DFT results

| Formula | Symmetry | Theory | Electronic permittivity, as AMSET was given it |
|---|---|---|---|
| ordered In0.875Ga0.125P | F-43m, #216 | perturbation theory (r2SCAN) | 9.7 |